First-principles data

compound; space group; system; functional; remark; result
Pca2₁ ZrO2 with Ba on 6.25% and W on 6.25% of the cation sites; -; stress-free, single Zr28Ba2W2O64 special quasirandom structure, collective polarization reversal through the nonpolar tetragonal intermediate; r2SCAN+rVV10; "not checked against measurements; probably an upper bound; the tetragonal structure is distorted"; switching barrier Eb 5.1 meV per formula unit
cubic yttria; -; Vac_Y defect, 6-coordinate Y site, mean Y–O bond length 2.28 Å, spin-only moments 1 μB (charge -2) and 0 μB (charge -3); r2SCAN; "one charge is never the lowest (negative U); the host also self-traps holes; such energies were too low in their lab check"; "vertical photoluminescence energy for hole capture at charge -3 0.45 eV; vertical photoionization energy for hole emission from charge state -2 1.87 eV"
amorphous indium zinc oxide with an atomic In:Zn ratio of 1:2; -; "Zn atom (bonded to 4 O; 3.63 Å from the defect) at an O vacancy (charge +2; the missing O was bonded to 2 In and 2 Zn; nearest metals In at 2.2 Å, Zn at 2.2 Å, In at 2.3 Å, Zn at 2.8 Å and Zn at 3.4 Å)"; r2SCAN; "not checked against measurements; a learned potential made the glass; without the cell's charged background, about 0.2 eV higher per unit of positive charge; with the core hole its sign may differ"; "initial-state zinc 1s core-electron binding energy minus its mean value in the film without defects -0.01 eV; initial-state Zn 1s core-level binding energy shift relative to the same atom in the defect-free structure 0.16 eV"
hydroxylated monoclinic ZrO2(-111), with 4.5 bridging OH per nm²; -; "O atom (in C3H9NOZr; bonded to H and Zr, and to Zr of the surface) of the adsorbed product of the step (O)2Zr(NEtMe)2* + H2O → (O)2Zr(NEtMe)(OH)* + HNEtMe (earlier: Zr(NEtMe)4 binds at O-H and loses NEtMe as HNEtMe, then the grafted group loses NEtMe as HNEtMe to another O-H), coverage 0.75 per nm²"; r2SCAN ΔSCF on r2SCAN+rVV10 geometries; "not checked against measurements; the product may have lower forms"; "O 1s BE shift from O with 2 bonded H neighbors in H2O vapor -3.96 eV; initial-state term of ΔEB(O 1s) relative to O attached to 2 H in H2O gas -0.65 eV; final-state relaxation contribution to the O 1s chemical shift from oxygen bonded to 2 hydrogen atoms in the free H2O molecule -3.31 eV"
amorphous gallium zinc oxide with an atomic Ga:Zn ratio of 5:1; -; "Ga atom (bonded to 4 O; 3.44 Å from the defect) at interstitial H (charge +1; as a hydroxyl; nearest metals Ga at 2.4 Å, Ga at 2.5 Å, Ga at 2.7 Å, Ga at 3.1 Å and Ga at 3.4 Å)"; r2SCAN; "such values missed their lab check; a learned potential made the glass; includes a lasting rearrangement of the glass"; "⁷¹Ga QCC (C_Q) 7.9 MHz; quadrupolar asymmetry 0.73"
aqueous conversion of [Ba(C6H6O7)(H2O)8] (distorted bicapped square antiprismatic, singlet, ligand bound by 1 alcohol OH and 1 carboxyl O, protonated at carboxyl O and coordinated alcohol O) to [Ba(C6H6O7)(H2O)5] (pentagonal bipyramidal, singlet, ligand bound by 2 carboxyl O, protonated at alcohol O and carboxyl O); -; "balanced by liquid water; ligand, in any protonation state: citrate"; PBE0-D3(BJ)/SMD//B3LYP-D4 with no outer waters; not checked against measurements; standard free energy change ΔG° at 25 °C -29.3 kJ/mol
post-reactive complex in the gas-phase reaction of ScHCl2 with H2 to give ScH2Cl and HCl; -; spin multiplicity 1; ωB97X-D3(BJ); -; "entropy minus the summed entropies of the isolated reactants, all at 1 bar and 298 K -97.4 J/(mol K); net Hirshfeld charge on the first reactant moiety 0.08 e"
amorphous Ga-Zn oxide (Ga:Zn = 2:1); -; "Ga atom (bonded to 4 O; 3.98 Å from the defect) at interstitial H (charge -1; as H on metal; nearest metals Zn at 1.6 Å, Ga at 1.8 Å, Ga at 2.9 Å, Zn at 3.1 Å and Zn at 3.2 Å)"; r2SCAN; "not checked against measurements; a learned potential made the glass; usually not the lowest form at this charge; without the cell's charged background, about 0.2 eV higher per unit of positive charge; with the core hole its sign may differ"; "initial-state gallium 1s core-electron binding energy minus its mean value in the film without defects -0.15 eV; initial-state Ga 1s core-level binding energy shift relative to the same atom in the defect-free structure 0.17 eV"
Si(100)-2×1 fully terminated by H–Si–Si–H dimers; -; reaction Si-H* + Sn(iPr)(NMe2)3 → Si-Sn(iPr)(NMe2)2* + HNMe2 (ligand exchange on a hydrogen-ended surface), cell area 1.18 nm²; rev-vdW-DF2//r2SCAN+rVV10; not checked against measurements; "energy barrier relative to the adsorbed reactants 0.30 eV; E(TS) − E(separated reactants) -0.39 eV; Ea,rev (from adsorbed products) 0.25 eV"
4H-silicon carbide; -; (Ti_Si–Mg_Si) defect complex, at the h site of Si and the k site of Si, spin moment 3 μB in charge state +1 and 2 μB in charge state 0; DD-r2SCAN; "the spin is unsure; the pair isn't bound at some charges; such barriers missed their lab check, and real ones can be far lower"; "classical hole capture barrier at charge 0 from the configuration coordinate diagram 0.00 eV; activation barrier for capture of a hole at charge 0, Marcus model 0.00 eV"
amorphous In-Ga-Zn oxide (In:Ga:Zn = 3:2:1); -; "O atom (bonded to 3 In and 1 Ga; 2.83 Å from the defect) at an O vacancy holding one H (charge +1; as H on metal; the missing O was bonded to 2 In and 1 Ga; nearest metals Ga at 1.8 Å, In at 2.2 Å, In at 2.3 Å, In at 3.6 Å and Ga at 3.7 Å)"; HSE06 on r2SCAN geometries; "such values missed their lab check; a learned potential made the glass"; ¹⁷O quadrupole coupling constant (C_Q) -2.48 MHz
the reaction HCN* → CN* + H* on Si-terminated Mo3Si(110) precovered with 17.7 Si per nm²; -; 1.35 nm² cell; harmonic transition-state theory on optB88-vdW//rev-vdW-DF2; "the same calculation in rev-vdW-DF2 missed its lab check on clean surfaces' barriers; the surface itself rearranges; the search may have missed a lower arrangement of the layer; the saddle is mainly another motion than the bond's breaking"; "log10 of the forward rate constant in s⁻¹ at 200 °C -0.6; log10 of the forward rate constant in s⁻¹ at 300 °C 2.2; log10 of the forward rate constant in s⁻¹ at 400 °C 4.1; log10 of the reaction probability per incident gas molecule at 300 °C -3.2"
pristine Ir(111); -; ordered monolayer of the amine C8H19N (R-NH2 → RNH2*, R = octyl), coverage 3.93 molecules nm⁻², 1 per surface cell; r2SCAN+rVV10 on rev-vdW-DF2 geometries; "this kind of calculation missed its lab check; such changes were mostly too negative"; ΔΦ -3.14 eV
LaF3(0001); -; reaction La(CH3CN)2* + 3 F* → La vacancy + LaF3(CH3CN)2(g) at a top La atom (originally bonded to 9 F), 1.33 nm² supercell; rev-vdW-DF2//r2SCAN+rVV10; "not checked against measurements; a state may be metastable"; E_des(etch product) 4.45 eV
interstitial O near the interface of amorphous Al2O3 on amorphous InGaZn4O7; -; 6.7 Å into the amorphous InGaZn4O7 from interface 1, bonded to 2 O at charge +2, bonded to 1 Ga + 1 In + 2 Zn at charge -2; HSE06; "one site in one model; this method missed its lab check"; isotropic O-17 hyperfine coupling constant of the atom with the largest spin density, charge state +1 -53.4 MHz
amorphous indium zinc oxide with an atomic In:Zn ratio of 1:3; -; "O atom (bonded to 2 In and 2 Zn; 2.77 Å from the defect) at an O vacancy (charge +2; the missing O was bonded to 1 In and 4 Zn; nearest metals Zn at 2.0 Å, Zn at 2.1 Å, Zn at 2.3 Å, In at 2.4 Å and Zn at 3.0 Å)"; HSE06 on r2SCAN geometries; "such values missed their lab check; a learned potential made the glass; includes a lasting rearrangement of the glass"; ¹⁷O quadrupole coupling constant (C_Q) 2.90 MHz
Al7GaN8; Cm; Ir_Al defect, ordered alloy, Wyckoff position 4b, coordinated by 4 N at an average distance of 1.89 Å; HSE06; -; "zero-phonon transition energy for electron capture by the q = +1 defect 3.04 eV; Franck–Condon relaxation energy on electron trapping by the +1 charge state 0.70 eV; mean phonon energy Eph for capture of an electron by the +1 charge state 88 meV; lower bound on the Huang–Rhys factor S for electron capture in charge state +1 8.0; classical nonradiative multiphonon (NMP) barrier for electron capture in charge state +1 1.95 eV; emission peak energy for radiative electron capture in charge state +1 2.34 eV"
monoclinic HfO2(001) hydroxylated to 7.6 bridged OH groups/nm²; -; "O atom (in C5HF6O2; bonded to C, and to Hf of the surface) of reacted hexafluoroacetylacetone (enol) (split into C5HF6O2 (on Hf) and H (on O)), coverage 0.95 × 10¹⁴ cm⁻²"; PBEsol ΔSCF on r2SCAN+rVV10 geometries; "its lab check passed, but had no case like this; other products may be lower"; "O 1s core ionization energy (relative to the vacuum level of the surface with no adsorbate, calibrated using one experimental peak) 537.04 eV; binding energy offset of the oxygen 1s photoemission peak from the substrate's own peak 1.64 eV"
otherwise bare anatase TiO2(001) slab carrying 5.5 adsorbed HCl per nm²; -; 1.28 nm² supercell; r2SCAN+rVV10; "a rebuilt layer, which a real surface needn't reach; the starting surface has a lower form"; "mean Bader charge of added H bonded to 1 O 0.63 e; d(H-O), mean for added H bonded to 1 O 0.981 Å"
gas-phase oxidative addition TaHCp2 + CH4 → TaH2(CH3)Cp2; -; -; ωB97X-D3(BJ); -; Ta Hirshfeld charge (product) 0.33 e
a-SiO2 (1.4 free OH nm⁻²); -; "etch step (*O)SiF3 + HCl(g) → *OH + SiClF3(g) (HCl breaking the last Si-O back bond; once the site has reacted with 2 HF), at the silicon atom originally bound to fluorine at 1.56, 1.57 and 1.58 Å and to oxygen at 1.59 Å, with the 1.59 Å bond being cleaved, 1.45 nm² slab model"; HSE06-D3(BJ)//r2SCAN+rVV10; "not checked against measurements; one patch of a glass that a learned potential made; one site of one small amorphous model; the surface is metastable, as it has a lower form"; "reactant adsorption energy (negative if bound) -0.39 eV; reaction energy ΔEr (free reactants → free products) 0.59 eV; reaction energy before product desorption (relative to isolated reactants) 0.07 eV; energy required to desorb the volatile reaction product 0.52 eV"
β-Ga2O3(010) surface without terminating groups; -; "etch step *GaCl2 + HCl(g) → *GaCl2-Cl + H (on 1 O), where Cl is shared with Ga (HCl splitting its H-Cl bond; once the site has reacted with 2 HCl), cell area 1.37 nm²"; rev-vdW-DF2//r2SCAN+rVV10; "not checked against measurements; other bonds change too; the surface is metastable, as it has a lower form"; product energy relative to the separated reactants -1.67 eV
NiSi(010) (clean surface, Pnma indexing, b = shortest axis); -; Cl atom (bonded to Ge, and to Si of the surface) of intact adsorbed GeCl4, coverage 0.89 × 10¹⁴ cm⁻²; r2SCAN+rVV10; "the thin slab distorts; the surface is metastable, as it has a lower form; partly dissociated, with a bond stretched by over 18%; at best metastable, as a reacted form is lower"; "bonded Cl–Ge distance 2.48 Å; chlorine–silicon bond distance to the surface 2.23 Å; height above the topmost non-hydrogen atom of the adsorbate-free surface 2.0 Å"
beta-silicon nitride; -; Se_N defect, -2 charge state, spin-1/2, at the N site with 3 Si neighbors at an average distance of 1.74 Å, near-C1 symmetry; PBEsol on HSE06 geometries; this charge is never the stable one; "total spin population on the N atoms 0.26 electrons; total spin population on the Se atoms 0.13 electrons; total spin population on the Si atoms 0.61 electrons"